First-principles data

1. trigonal Li2SrSe2 (P-3m1), neutral native strontium interstitial, simulation box of 30 atoms: r²SCAN largest host-atom relaxation distance 0.300 angstrom
2. In3N2P (Imm2): HISS computed energy band gap 0.3 eV
3. triclinic BaSr2CrF8 (P-1), neutral barium on the strontium site, 36-atom cell, μi = μi(pure element): r2SCAN+rVV10 defect formation energy 0.2 eV
4. (110) tetragonal ordered ScAs0.5Sb0.5 surface (P4/mmm), 14.0 Å thick layer: r²SCAN computed energy band gap 0.0 eV
5. orthorhombic Sr4RuFeO8 (Cmmm): r²SCAN density of electronic states g(E) within roughly 0.4 eV on either side of the Fermi level 0.098 states/eV per atom, spin polarization near the Fermi level 52.37 %, largest single-site spin moment (m_max) 3.888 Bohr magnetons
6. (100) orthorhombic TaIr surface (Pmma), 13.7 Å thick layer: r²SCAN density of electronic states g(E) within roughly 0.2 eV on either side of the Fermi level 0.560 states/eV per atom
7. orthorhombic Pd3Au3Cu2 (Immm): EAM (force field) G_VRH 38.92 GPa, E_VRH 107.9 GPa, isotropic Poisson ratio (VRH) 0.386, polycrystalline longitudinal sound velocity 3.812 km/s, polycrystalline transverse sound velocity 1.641 km/s, Debye temperature from elastic constants 224.4 K
8. cubic ScTaRuIr (F-43m): HSE06 density of electronic states g(E) within roughly 0.4 eV on either side of the Fermi level 0.641 states/eV per atom